Computed values

r2SCAN predicts that a (21̄1̄2) slab of trigonal AlO₆TeY [P312] has an IP of 6.78 eV.
HSE06 gives monoclinic manganese niobium oxide (Mn₃NbO₈) [C2/m] a V/N of 10.1 A^3/atom.
r²SCAN+rVV10 gives HfOS [I4/m] a calculated smallest direct gap of 2.50 eV.
r²SCAN+rVV10 gives hexagonal molybdenum selenide (MoSe₂) [P6̄m2] a mass density of 6.81 g/cm^3, a formation energy with respect to competing phases of -235 meV atom⁻¹ and a cohesive energy of 4.56 eV atom⁻¹. When MoSe2 (P63/mmc) is measured, the cohesive energy is 4.55 eV per atom (heats of formation). When MoSe2 (hexagonal, P63/mmc) is measured, the density is 6.9 g/cm³ (298 K).
r2SCAN predicts that monoclinic Cs-Ga-Al-Bi compound Cs₄GaAlBi₄ [P2₁/m] has a mass density of 5.26 g/cm^3, a formation energy with respect to competing phases of -1 meV atom⁻¹ and a cohesive energy of 2.30 eV atom⁻¹.
rev-vdW-DF2 predicts that triclinic Br₃CsF₂MoO [P1̄] has a V/N of 27.5 A^3/atom.
r²SCAN+rVV10 predicts that the (103) surface of La2O2Te [I4/mmm] has an IP of 3.69 eV.
r2SCAN predicts that monoclinic scandium gallium aluminum nitride (ScGaAlN₃) [Cc] has a high-frequency dielectric constant of 5.36, a lowest optical phonon frequency at Γ of 171 cm^-1, a highest Γ-point phonon frequency including LO–TO splitting of 811 cm^-1 and a mean wavenumber of the polar vibrational modes of 473 cm^-1.